Task: estimate the r2SCANh result for cubic Sc₂O₃.
Answer: calculated least direct gap 5.40 eV, density 3.87 g/cm³ and energy above competing phases -958 meV/atom
In experiments on it, the band gap is 5.9 eV (single crystal) and the density is 3.864 g/cm³ (powder, given as specific gravity).

Q: What does r2SCANh give for orthorhombic Bi₂O₃ (space group No. 62) (remark: without LO-TO splitting)?
A: The top optical phonon is 586 cm-1.

Task: estimate the r2SCAN+U result for monoclinic Bi₂MnO₄ (space group No. 14).
Answer: calculated least direct gap 1.73 eV and calculated band gap with spin-orbit coupling 1.51 eV

Task: estimate the r²SCAN result for La2BiO2 (space group I4/mmm).
Answer: contrast of the reflectance between polarisations at 633 nm 28 points and redness a* less yellowness b* 39

Task: estimate the HSE result for BaLa2MnS5 (space group I4/mcm).
Answer: calculated least direct gap 2.33 eV

Task: estimate the r²SCAN result for orthorhombic KNa₂PO₄ (space group No. 31).
Answer: bulk modulus 49 GPa

Task: estimate the r²SCAN result for the (01-18) surface of Hf2Zr2CN3 (space group R-3m).
Answer: work function 2.37 eV

Task: estimate the r2SCAN+rVV10, with independent particles result for orthorhombic La₂Bi₁₂O₁₄(TeO₃)₄TeSe₂ (space group No. 42) (gap: own, wavelength: 248, period: 100, width: 30, height: 150).
Answer: film's refractive index n at 248 nm 2.47 and film's extinction coefficient k at 248 nm 1.65

Q: What does r²SCAN give for hexagonal DyZnGa (space group No. 194)?
A: The shear modulus is 60 GPa and the Young's modulus is 144 GPa.

Q: What does Boltzmann equation in PET-OMat, on a structure that the potential relaxed and DFT didn't give for trigonal Al₂CrMoO₆ (space group No. 164) (temperature: 300, grain: 20)?
A: The mean lattice thermal conductivity in grains of 20 nm at 300 K by the Boltzmann equation in a learned potential is 11.18 W/(m K).

Q: What does HSE give for TlBiSe2 (space group P-3m1)?
A: The calculated least direct gap is 0.40 eV.

Task: estimate the r2SCAN+rVV10 with independent particles and HSE06's gap result for Li2Sr4Ca7Si4S14 (space group P-3m1).
Answer: spread of the onset of absorption between polarisations 2.22 eV, electronic permittivity by independent particles 5.30, limiting solar efficiency of a film 500 nm thick 27.9 % and absorption coefficient at 589 nm 1.58 per μm

Q: What does r²SCAN give for tetragonal W₅Mo₄Re₃C₁₂ (space group No. 123)?
A: The energy of formation is 0.66 eV/atom.

Task: estimate the PBEsol, with HSE06's band energies result for chalcopyrite CuBTe₂ (carriers: holes).
Answer: hole mobility from full matrix elements, along the best axis 4000 cm²/(V s), hole mobility in the basal plane, where the crystal is tetragonal, trigonal or hexagonal 2600 cm²/(V s), hole mobility along c, where the crystal is tetragonal, trigonal or hexagonal 4000 cm²/(V s), weighted hole mobility, the mobility times the density-of-states mass to the power 3/2 710 cm²/(V s), momentum relaxation time of holes 590 fs and size of the Seebeck coefficient with 10¹⁸ holes per cm³, by that model 290 μV/K

Task: estimate the r²SCAN result for tetragonal CuAuGaAlTe₄ (space group No. 82) (temperature: 300).
Answer: lattice thermal conductivity along c at 300 K by the Boltzmann equation in r2SCAN 1.16 W/(m K)

Task: estimate the r²SCAN result for hexagonal TiVOs₆B₁₆ (space group No. 187).
Answer: volume 8.9 Å³/atom